compound  symmetry  case  method  theoretical bandgap energy [eV]
WRu3Al2  -  (110) film, about 8 Å thick ({110} on the underlying cubic axes), with Ni for the outermost Al  HISS  0.00
Ag₃La₂GaO₆  C2/m, monoclinic  -  mBJ  2.67
Al₅S₆  C2/m, monoclinic  -  HSE06  0.00
ordered Mg₀.₂₅Zn₀.₇₅Se₀.₂₅Te₀.₇₅  Cm, monoclinic  (0 1 0) surface plane, 6.4 Å film  HISS  3.29
Mg2IrSi2  P4/mbm  (100) surface, 9.3 Å film  HSE06  0.00
LiCeCu₂P₂  P3̄m1, trigonal  (112̄0) surface plane, 7.9 Å film  PBEsol+SOC  0.00
ZrPtZnIn  F4̄3m, cubic  (1 1 0) surface plane, 6.9 Å film  HSE06  0.00
ordered PbSe₀.₇₅Te₀.₂₅  Fmmm, orthorhombic  -  HSE06  0.69
Pt₂NiAl₄  R3̄m, rhombohedral  (101̄0) surface plane, 6.0 Å film  r²SCAN  0.00
VPt3Zn2  -  (110) film, about 8 Å thick ({110} on the underlying tetragonal axes)  HSEsol  0.00
Mo4AsP7  P1  -  HSE06  0.00
ScTi₂Zn₆  P6/mmm, hexagonal  (101̄0) surface plane, 19.1 Å film  HSE06  0.00
IrAl₃  P6₃/mmc, hexagonal  -  rMS-RPBEl  0.00
double perovskite calcium magnesium tungstate  -  (0 1 0) surface plane, 5.6 Å film  r²SCAN  3.24
Zr₂NiAsP  P6₃/mmc, hexagonal  (112̄0) surface plane, 3.8 Å film  BEEF-vdW  0.00
TaPd₆Cu₅  -  (010)-oriented film, about 12 Å thick ({110} on the underlying tetragonal axes), with Au for the outermost Cu  r²SCAN  0.00
RhPt₂Ni₂Al₅  -  (110)-oriented film, about 8 Å thick (on the ordered crystal's own axes), with Ir for the outermost Pt  HSE06  0.00
HfZr₂W₃N₆  P3, trigonal  -  HSE06  0.00
Tl₅InS₄  C2/m, monoclinic  -  HLE17  1.21
PdAgO₂  P2/m, monoclinic  (0 0 1) surface plane, 19.6 Å film  r²SCAN  0.00
HfPt₂  I4/mmm, tetragonal  (1 0 1) surface plane, 12.7 Å film  mBEEF  0.00
ZrRh3Zn2  P-3m1  (10-10) surface, 11.3 Å film  HSE03  0.00
Ni2AuZn  I-4m2  -  HSE06  0.00
ordered GeS₀.₅Se₀.₂₅Te₀.₂₅  P2₁/m, monoclinic  (0 1 0) surface plane, 7.8 Å film  HSE06  1.03